First-principles data

| compound | space group | case | theory | remark | result |
|---|---|---|---|---|---|
| clean (110) surface of tungsten | - | band of the Mo-C stretch of C bonded to Mo and O (mixed with the skeletal bend at C bonded to Mo and O; 2 modes per cell) at the reacting site after the step Mo(CO)6 → Mo(CO)5* + CO*, 1.1 nm² cell | rev-vdW-DF2 | not checked against measurements; the product may have lower forms | infrared intensity per cell for polarization perpendicular to the surface 1.6 km/mol |
| the reaction SiH4* → SiH3* + H* on Si-terminated tetragonal MoSi2(112) precovered with 16.9 F per nm² | - | 1.24 nm² cell | optB88-vdW//rev-vdW-DF2 | the same calculation in rev-vdW-DF2 missed its lab check on clean surfaces' barriers; the surface itself rearranges; the layer has a lower arrangement that the search missed; the layer rearranges into a higher form than its reference, and a lower one may exist; may include a further rebuilding of the surface | energy barrier for the surface reaction from the adsorbed initial state 1.73 eV |
| amorphous InGaZnO4 with 6.9 OH per nm² | - | reaction O-H* + W(NtBu)2(NMe2)2 → O-W(NtBu)2(NMe2)* + HNMe2 (first ligand exchange), 1.16 nm² cell | r2SCAN+rVV10 | crowded by its periodic images; one patch of a glass that a learned potential made | zero-point correction to the barrier height measured from the adsorbed reactants -0.06 eV; ZPE correction to the TS energy (relative to separated reactants) -0.07 eV |
| surface reaction CH3C(O)CHCCH2* → CH3CCHCCH2* + O* over η2-CuAl(001) (Al/Cu termination, b < c < a setting) | - | - | rev-vdW-DF2 | the surface itself rearranges | C-O bond length in the transition state (breaking bond) 2.17 Å; rigid-slab imaginary frequency at the first-order saddle point, given as a positive number 336 1/cm; net Bader charge of the adsorbate at the transition state -3.20 e; ZPE(TS) − ZPE(reactant state) -0.11 eV |
| Bi on Ta's site in amorphous TaC | - | mean over sites | DFT-r2SCAN | not checked against measurements; a learned potential made the glass | substitutional formation energy referenced to bulk Bi and bulk Ta 5.17 eV |
| pristine amorphous HfO2 surface | - | ligand transfer O* + BF3 → O-BF2* + F*, which hands F to a top Hf atom (originally bonded to 5 O), 1.19 nm² cell | RPBE//r2SCAN+rVV10 | not checked against measurements; one patch of a glass that a learned potential made | reaction energy ΔEr from the isolated reactants to the product -1.78 eV; ΔE_rxn (separated reactants → product, most favourable site found) -2.01 eV |
| (CH3)2NNH2* → N(CH3)2* + NH2* over Mo(110) precovered with acetylacetonate at 2.3 nm⁻² | - | 1.75 nm² cell, acac: acetylacetonate | r2SCAN+rVV10//rev-vdW-DF2 | the same calculation in rev-vdW-DF2 missed its lab check on clean surfaces' barriers; the layer has a lower arrangement that the search missed; any barrier to entering the layer is left out | ETS relative to the gas-phase reactant -0.86 eV |
| 4H-SiC | P6_3mc, No. 186 | point defect S_C, 4H polytype, charge +1, spin 1/2, on the hexagonal site of C, about Cs symmetry, nucleus: Si with 3 C at 1.84 Å and 1 S at 2.31 Å, with the most spin | PBEsol on HSE06 geometries | - | Voronoi spin population of the atom 0.179 electrons |
| bare WC(0001), ending in W | - | ordered monolayer of the thiol C18H38S (R-SH → RS* + ½ H2, R = octadecyl), 4.55 molecules per nm², 1 per cell | rev-vdW-DF2 | not checked against measurements | energy of reaction per attached molecule starting from the unfunctionalised substrate and the gas (negative if downhill) -3.98 eV; reaction energy per unit area relative to the uncoated surface and gas-phase molecules (negative = favorable) -18.1 eV/nm²; WF of the uncoated surface 5.14 eV |
| gas-phase dissociation SeH(NEt2)⁺ → Se(NEt2) + H⁺ | - | - | ωB97M-V//ωB97X-D3(BJ) | not checked against measurements; the ion is at best metastable | dissociation energy at 0 K 8.66 eV |
| β-Si3N4(0001) with 6.0 NH2 and 6.0 NH per nm² and a NH2-for-Cl exchange density of 4.0 nm⁻² | - | one impact of a neutral 25 eV Ar atom, incident along the normal, aimed at a point 0.1 Å from the highest Si atom, on a line that passes 0.53 Å from H 0.8 Å above the top and 0.93 Å from N at the top, slab at 0 K | r2SCAN molecular dynamics | not checked against measurements; the total energy wasn't well conserved; one trajectory, not a mean | reflected Ar kinetic energy 4.73 eV; fraction of incident energy retained by the reflected Ar 18.9 % |
| SrZrO3 perovskite with 2 Bi on Sr sites and 1 strontium vacancy per 8 f.u. | - | lowest arrangement found, stress-free, space group Pm, pseudocubic axes a ≤ b ≤ c | r2SCAN+rVV10 | not checked against measurements; the cell is polar, so this may be a frozen ferroelectric's response; includes local shifts around the defects | polarization estimated from nominal ionic charges 10.0 μC cm⁻² |
| ordered Hf0.5Zr0.5O2 | Pc, No. 7 | W_Hf–Ga_Hf center, polar orthorhombic phase, Hf and Zr in alternate (001) planes, charge -2, spin 3/2, about C1 symmetry, nucleus: Ga with 6 O at 1.93 to 2.19 Å, part of the defect, 3.52 Å from the atom with the most spin | DD-PBE0 on HSE06 geometries | - | Voronoi spin population of the atom 0.006 electrons |
| clean Ge(111)-2×2 with adatoms | - | reaction GeCl4(g) → GeCl3* + Cl* (dissociative adsorption; GeCl3 goes to the Ge rest atom and Cl to the Ge adatom) at an adatom and the nearest rest atom (bare Ge and bare Ge), 1.66 nm² cell | transition-state theory on rev-vdW-DF2//r2SCAN+rVV10 | r2SCAN+rVV10 missed its lab check on barriers; the saddle may be that of another motion | log10 of the rate in s⁻¹ per unoccupied site for gas-phase reactant at 1 Torr crossing the barrier at 400 °C 4.4; log10 of the rate in s⁻¹ per unoccupied site for gas-phase reactant at 1 Torr crossing the barrier at 500 °C 4.0 |
| otherwise bare Si(001)-(2×1) | - | reaction SnH3* → SnH2* + H* (decomposition of an adsorbed fragment; the group's H moves to a surface Si atom that is three or more bonds from its site, and its Sn atom bonds to a surface Si atom that is two bonds from its site) at the two atoms of one dimer (Si-SnH3 and Si-H), 2.36 nm² cell | r2SCAN+rVV10 | - | zero-point correction to the activation barrier -0.02 eV |
| association complex formed by RhCl(PF3)2 and Al(C2H5)3 in the gas phase before they exchange ligands to yield Rh(C2H5)(PF3)2 and Al(C2H5)2Cl | - | singlet | ωB97X-D3(BJ) | - | Rh–Cl distance (bond broken in the reaction) 2.33 Å; Rh–Cl Mayer BO (bond cleaved in the reaction) 0.82; Al–C distance (bond broken in the reaction) 2.18 Å; Al–C Mayer BO (bond cleaved in the reaction) 0.45; Rh–C distance (bond formed in the reaction) 2.19 Å; Rh–C Mayer BO (bond made in the reaction) 0.65 |